The reaction Ru(EtCp)2 → C14H17Ru* + H* (by C-H scission, on the surface's metal atoms; Ru(EtCp)2 = bis(ethylcyclopentadienyl)ruthenium) at a full inhibitor layer of butanethiol (bound by BuSH → C4H9S* + ½ H2; 5.3 per nm²) on (2×1)-O/W(110) with 1/2 ML of O at 3-fold sites (1.70 nm² surface unit cell, gas-phase pressure of 10 Pa) was studied in transition-state theory on optB88-vdW//r2SCAN+rVV10 (remark: not checked against measurements; from a constrained structure, not a true saddle; the final products' energy is unknown; with estimated vibrations), where its log10 of the net rate per site in s⁻¹ at 150 °C, ignoring competing reactions equals -68.5, its log10 of the net rate per site in s⁻¹ at 250 °C, ignoring competing reactions equals -55.6 and its log10 of the net rate per site in s⁻¹ at 350 °C, ignoring competing reactions equals -46.8. The reaction Ru(C6H6)(chd) → Ru(C6H6)* + chd (Ru(C6H6)(chd) = (benzene)(1,3-cyclohexadiene)ruthenium) on TiN(111), with a full layer of O in the places of the next N, and H on one O in three (0.93 nm² cell, gas at 10 Pa) was studied in transition-state theory on optB88-vdW//r2SCAN+rVV10 (remark: r2SCAN+rVV10 missed its lab check on sticking probabilities; a structure isn't fully relaxed; crowded by its periodic images; its electronic state is in doubt; with estimated vibrations), where its log10 of the net rate per site in s⁻¹ at 150 °C, ignoring competing reactions equals -19.2, its log10 of the net rate per site in s⁻¹ at 250 °C, ignoring competing reactions equals -15.6, its log10 of the net rate per site in s⁻¹ at 350 °C, ignoring competing reactions equals -13.1 and its log10 of the net rate per site in s⁻¹ at 450 °C, ignoring competing reactions equals -11.3. The reaction [C6H6N]* + HfCp(OMe)3 → OMe* + [C6H6N]Hf(C5H5)(OMe)2 (HfCp(OMe)3 = (cyclopentadienyl)trimethoxohafnium) at a full inhibitor layer of aniline (bound by aniline + OH* → C6H6N* + H2O; 4.2 per nm²) on amorphous HfO2 with 6.7 OH/nm² (1.19 nm² surface unit cell, gas-phase pressure of 10 Pa) was studied in transition-state theory on HSE06-D3(BJ)//r2SCAN+rVV10 (remark: not checked against measurements; one patch of a glass that a learned potential made; with estimated vibrations), where its log10 of the net rate per site in s⁻¹ at 150 °C, ignoring competing reactions equals -21.0, its log10 of the net rate per site in s⁻¹ at 250 °C, ignoring competing reactions equals -18.3 and its log10 of the net rate per site in s⁻¹ at 350 °C, ignoring competing reactions equals -16.5. The reaction [C4H9S]* + AlCl3 → Cl* + [C4H9S]AlCl2* at a full inhibitor layer of butanethiol (bound by BuSH → C4H9S* + ½ H2; 5.9 per nm²), less one molecule per cell, on bare Mo(110) (1.54 nm² cell, gas at 10 Pa) was studied in transition-state theory on r2SCAN+rVV10 (remark: not checked against measurements; from a constrained structure, not a true saddle; other bonds change too; the rate leaves out the wait in a deeper state, so may be far too fast; the separated products may be too high; the top may be a constrained point on the way into the layer; with estimated vibrations), where its log10 of the net rate per site in s⁻¹ at 150 °C, ignoring competing reactions equals -0.5, its log10 of the net rate per site in s⁻¹ at 250 °C, ignoring competing reactions equals -0.4 and its log10 of the net rate per site in s⁻¹ at 350 °C, ignoring competing reactions equals -0.3. Within transition-state theory on optB88-vdW//r2SCAN+rVV10, the reaction Ru(tmm)(CO)3 → C7H5O3Ru* + H* (by C-H scission; Ru(tmm)(CO)3 = tricarbonyl(trimethylenemethane)ruthenium) at a full inhibitor layer of acetone (bound by acetone → C3H5O* + ½ H2; 4.4 per nm²), less one molecule per cell, on bare Ru(0001) (1.57 nm² cell, gas at 10 Pa) (remark: not checked against measurements; a lower path may exist; an unconfirmed saddle; no path to this product was searched; the inhibitors move aside, over an unknown barrier; with estimated vibrations) is found to have a log10 of the net rate per site in s⁻¹ at 150 °C, ignoring competing reactions of -0.8, a log10 of the net rate per site in s⁻¹ at 250 °C, ignoring competing reactions of -0.9 and a log10 of the net rate per site in s⁻¹ at 350 °C, ignoring competing reactions of -0.9. Within transition-state theory on optB88-vdW//r2SCAN+rVV10, the reaction AlMe2(OiPr) → AlMe(OiPr)* + Me* (AlMe2(OiPr) = isopropoxodimethylaluminium) on disordered RuO2 layer on Ru(0001), with 3.8 OH per nm² (a model of ruthenium's native oxide) (1.57 nm² surface unit cell, gas-phase pressure of 10 Pa) (remark: r2SCAN+rVV10 missed its lab check on sticking probabilities; a higher saddle may lie on the way; a lower, reacted state exists; a structure isn't fully relaxed; its electronic state is in doubt; one patch of a glass that a learned potential made; the adsorbed molecule has a nearly broken bond; the product can fall back, so it assumes a further step that takes 1 s; the reference surface relaxed to a lower form) is found to have a log10 of the net rate per site in s⁻¹ at 150 °C, ignoring competing reactions of 4.3, a log10 of the net rate per site in s⁻¹ at 250 °C, ignoring competing reactions of 4.0, a log10 of the net rate per site in s⁻¹ at 350 °C, ignoring competing reactions of 3.6 and a log10 of the net rate per site in s⁻¹ at 450 °C, ignoring competing reactions of 3.1. The reaction Si-H* + Ru(dmbd)(CO)3 → Si-Ru(CO)3(dmbd·H)* (Ru(dmbd)(CO)3 = tricarbonyl(2,3-dimethylbutadiene)ruthenium) on Si(110), with one H on each top Si atom (1.25 nm² cell, gas at 10 Pa) was studied in transition-state theory on rev-vdW-DF2//r2SCAN+rVV10 (remark: this method missed its lab check on sticking probabilities; the product can fall back, so it assumes a further step that takes 1 s; with estimated vibrations), where its log10 of the net rate per site in s⁻¹ at 150 °C, ignoring competing reactions equals -19.2, its log10 of the net rate per site in s⁻¹ at 250 °C, ignoring competing reactions equals -18.1, its log10 of the net rate per site in s⁻¹ at 350 °C, ignoring competing reactions equals -17.4 and its log10 of the net rate per site in s⁻¹ at 450 °C, ignoring competing reactions equals -16.8. The reaction [C3H7O]* + Ru(EtCp)2 → EtCp* + [C3H7O]Ru(EtCp) (Ru(EtCp)2 = bis(ethylcyclopentadienyl)ruthenium) at a full inhibitor layer of isopropanol (bound by iPrOH → C3H7O* + ½ H2; 3.4 per nm²), less one molecule per cell, on pristine Cu(111) (1.48 nm² surface unit cell, gas-phase pressure of 10 Pa) was studied in transition-state theory on optB88-vdW//r2SCAN+rVV10 (remark: not checked against measurements; a lower path may exist; an inhibitor lifts off the surface, over an unknown barrier; from a constrained structure, not a true saddle; the true top may be higher; with estimated vibrations), where its log10 of the net rate per site in s⁻¹ at 150 °C, ignoring competing reactions equals -23.8, its log10 of the net rate per site in s⁻¹ at 250 °C, ignoring competing reactions equals -19.3 and its log10 of the net rate per site in s⁻¹ at 350 °C, ignoring competing reactions equals -16.3. The reaction O-H* + TiI4 → O-TiI3* + HI at a full inhibitor layer of (dimethylamino)trimethylsilane (bound by SiMe3(NMe2) + H* → SiC3H9* + C2H7N; 2.8 per nm²), less one molecule per cell, on amorphous SiO2 with 4.1 OH per nm² (1.45 nm² cell, gas at 10 Pa) was studied in transition-state theory on optB88-vdW//r2SCAN+rVV10 (remark: not checked against measurements; one patch of a glass that a learned potential made; the slab has a lower form; with estimated vibrations), where its log10 of the net rate per site in s⁻¹ at 250 °C, ignoring competing reactions equals -1.8, its log10 of the net rate per site in s⁻¹ at 400 °C, ignoring competing reactions equals -1.6 and its log10 of the net rate per site in s⁻¹ at 550 °C, ignoring competing reactions equals -1.4. The reaction HfCp(NMe2)3 → Hf(NMe2)3* + C5H5* (HfCp(NMe2)3 = (cyclopentadienyl)tris(dimethylamido)hafnium) on bare Ir(111) (1.02 nm² cell, gas at 10 Pa) was studied in transition-state theory on r2SCAN+rVV10 (remark: this method missed its lab check on sticking probabilities; crowded by its periodic images; the adsorbed molecule has a nearly broken bond; the product can fall back, so it assumes a further step that takes 1 s; with estimated vibrations), where its log10 of the net rate per site in s⁻¹ at 150 °C, ignoring competing reactions equals -8.9, its log10 of the net rate per site in s⁻¹ at 250 °C, ignoring competing reactions equals -4.7, its log10 of the net rate per site in s⁻¹ at 350 °C, ignoring competing reactions equals -2.9 and its log10 of the net rate per site in s⁻¹ at 450 °C, ignoring competing reactions equals -2.7. The reaction O-H* + MoF6 → O-MoF5* + HF at a full inhibitor layer of ethanol (bound by EtOH + OH* → C2H5O* + H2O; 5.4 per nm²) on amorphous Al2O3 with 7.2 OH/nm² (1.11 nm² surface unit cell, gas-phase pressure of 10 Pa) was studied in transition-state theory on r2SCAN+rVV10 (remark: not checked against measurements; from a constrained structure, not a true saddle; one patch of a glass that a learned potential made; the slab has a lower form; with estimated vibrations), where its log10 of the net rate per site in s⁻¹ at 250 °C, ignoring competing reactions equals 1.0, its log10 of the net rate per site in s⁻¹ at 400 °C, ignoring competing reactions equals 0.6 and its log10 of the net rate per site in s⁻¹ at 550 °C, ignoring competing reactions equals 0.3. Within transition-state theory on rev-vdW-DF2//r2SCAN+rVV10, the reaction RuEt(CO)2* + H2 → RuH(CO)2* + C2H6 on Cu2O(100) with 5.6 bridging OH per nm² (a model of copper's native oxide), carrying the product of O-H* + RuCpEt(CO)2 → O-RuEt(CO)2* + CpH (1.43 nm² surface unit cell, gas-phase pressure of 10 Pa) (remark: not checked against measurements; a higher saddle may lie on the way; its electronic state is in doubt; the path was followed in a higher electronic state; the precursor's own reaction is doubtful) is found to have a log10 of the net rate per site in s⁻¹ at 150 °C, ignoring competing reactions of -10.5, a log10 of the net rate per site in s⁻¹ at 250 °C, ignoring competing reactions of -8.0, a log10 of the net rate per site in s⁻¹ at 350 °C, ignoring competing reactions of -6.3 and a log10 of the net rate per site in s⁻¹ at 450 °C, ignoring competing reactions of -5.1. The reaction MoCl5 → MoCl4* + Cl* at a full inhibitor layer of 3-hexyne (bound by hexyne → C6H9* + ½ H2; 3.2 per nm²) on bare cubic TaN(100), distorted (1.54 nm² surface unit cell, gas-phase pressure of 10 Pa) was studied in transition-state theory on r2SCAN+rVV10 (remark: not checked against measurements; each molecule is taken to wait as the bound ion; from a constrained structure, not a true saddle; the adsorbed precursor is ionized, so this holds only at about one per cell; the ideal slab's distortion is peculiar to this cell; the inhibitors move aside, over an unknown barrier; the product can fall back, so it assumes a further step that takes 1 s; the top may be a constrained point on the way into the layer; with estimated vibrations), where its log10 of the net rate per site in s⁻¹ at 250 °C, ignoring competing reactions equals -14.6, its log10 of the net rate per site in s⁻¹ at 400 °C, ignoring competing reactions equals -12.4 and its log10 of the net rate per site in s⁻¹ at 550 °C, ignoring competing reactions equals -12.9. Within transition-state theory on r2SCAN+rVV10, the reaction HfCp(NMe2)3 → Hf(NMe2)3* + C5H5* (HfCp(NMe2)3 = (cyclopentadienyl)tris(dimethylamido)hafnium) on clean NiAl (110) facet (0.92 nm² surface unit cell, gas-phase pressure of 10 Pa) (remark: this method missed its lab check on sticking probabilities; a lower path may exist; crowded by its periodic images; with estimated vibrations) is found to have a log10 of the net rate per site in s⁻¹ at 150 °C, ignoring competing reactions of -13.8, a log10 of the net rate per site in s⁻¹ at 250 °C, ignoring competing reactions of -12.4, a log10 of the net rate per site in s⁻¹ at 350 °C, ignoring competing reactions of -11.3 and a log10 of the net rate per site in s⁻¹ at 450 °C, ignoring competing reactions of -10.7. The reaction O-[C6H11]* + MoO2Cl2 → O-MoOCl2(O[C6H11])* at a full inhibitor layer of 3-hexyne (bound by hexyne + H* → C6H11*; 2.8 per nm²) on native cobalt oxide, modelled as wurtzite CoO(0001) with 5.7 bridging OH/nm² (1.40 nm² surface unit cell, gas-phase pressure of 10 Pa) was studied in transition-state theory on HSE06-D3(BJ)//r2SCAN+rVV10 (remark: not checked against measurements; an unconfirmed saddle; its electronic state is in doubt; the product can fall back, so it assumes a further step that takes 1 s; with estimated vibrations), where its log10 of the net rate per site in s⁻¹ at 250 °C, ignoring competing reactions equals -11.3, its log10 of the net rate per site in s⁻¹ at 400 °C, ignoring competing reactions equals -11.3 and its log10 of the net rate per site in s⁻¹ at 550 °C, ignoring competing reactions equals -11.6. The reaction [C6H6N]* + MoO2Cl2 → Cl* + [C6H6N]MoO2Cl at a full inhibitor layer of aniline (bound by aniline + OH* → C6H6N* + H2O; 3.3 per nm²), less one molecule per cell, on OH-terminated hexagonal La2O3(0001) at a coverage of 10.0 OH nm⁻² (1.20 nm² surface unit cell, gas-phase pressure of 10 Pa) was studied in transition-state theory on HSE06-D3(BJ)//r2SCAN+rVV10 (remark: not checked against measurements; from a constrained structure, not a true saddle; the products lie above the transition state; the slab has a lower form; the surface has many forms, and lower ones may exist; with estimated vibrations), where its log10 of the net rate per site in s⁻¹ at 250 °C, ignoring competing reactions equals 4.2, its log10 of the net rate per site in s⁻¹ at 400 °C, ignoring competing reactions equals 4.2 and its log10 of the net rate per site in s⁻¹ at 550 °C, ignoring competing reactions equals 4.1. Within transition-state theory on rev-vdW-DF2//r2SCAN+rVV10, the reaction O-H* + Ru(EtCp)(NC4H4) → O-Ru(NC4H4)* + EtCpH (Ru(EtCp)(NC4H4) = (ethylcyclopentadienyl)(pyrrolyl)ruthenium) on amorphous Ta2O5 with 4.7 OH/nm² (1.27 nm² surface unit cell, gas-phase pressure of 10 Pa) (remark: this method missed its lab check on sticking probabilities; one patch of a glass that a learned potential made; the slab has a lower form) is found to have a log10 of the net rate per site in s⁻¹ at 150 °C, ignoring competing reactions of -15.8, a log10 of the net rate per site in s⁻¹ at 250 °C, ignoring competing reactions of -9.4, a log10 of the net rate per site in s⁻¹ at 350 °C, ignoring competing reactions of -6.5 and a log10 of the net rate per site in s⁻¹ at 450 °C, ignoring competing reactions of -5.5. Within transition-state theory on HSE06-D3(BJ)//r2SCAN+rVV10, the reaction Ru(EtCp)2 → Ru(EtCp)* + EtCp* (with further changes of bonds, opening one of the surface's Si-Ge bonds; Ru(EtCp)2 = bis(ethylcyclopentadienyl)ruthenium) on Si0.5Ge0.5(100) with OH on each dimer's Si and H on its Ge, on alternate sides of the row (1.22 nm² surface unit cell, gas-phase pressure of 10 Pa) (remark: r2SCAN+rVV10 missed its lab check on sticking probabilities; a higher saddle may lie on the way; crowded by its periodic images; one random arrangement of the alloy; other bonds change too; the product can fall back, so it assumes a further step that takes 1 s; with estimated vibrations) is found to have a log10 of the net rate per site in s⁻¹ at 150 °C, ignoring competing reactions of -32.2, a log10 of the net rate per site in s⁻¹ at 250 °C, ignoring competing reactions of -26.6, a log10 of the net rate per site in s⁻¹ at 350 °C, ignoring competing reactions of -24.3 and a log10 of the net rate per site in s⁻¹ at 450 °C, ignoring competing reactions of -22.9.